{"compound": "Ba2CuAg3O4", "space_group": "C2/m", "system": "+2.4% biaxial strain in the (001) plane", "method": "rev-vdW-DF2", "computed smallest direct gap [eV]": 1.561}
{"compound": "LaCoAl2", "space_group": "Cmcm", "method": "DFT (PBE)", "lattice constant a [Å]": 4.121, "lattice constant b [Å]": 16.28, "lattice constant c [Å]": 9.416}